{"formula": "Cu2Al2SeSTe2", "sg": "C2", "xc": "MACE-MPA-0+D3(BJ) (machine-learned potential)", "energy of formation [eV/atom]": -0.46}
{"formula": "Sn2Au4SbBi", "sg": "I4/mmm", "xc": "hybrid DFT (HSE06)", "remark": "doubtful: it includes the strain energy of another functional's geometry", "energy of formation [eV/atom]": -0.01}
{"formula": "NaLaScNbO6", "sg": "R3", "xc": "DFT-PBEsol", "energy of formation [eV/atom]": -3.05}
{"formula": "SnB2ZrS3O3", "sg": "P1", "xc": "MACE-MPA-0 (machine-learned potential)", "energy of formation [eV/atom]": -1.62}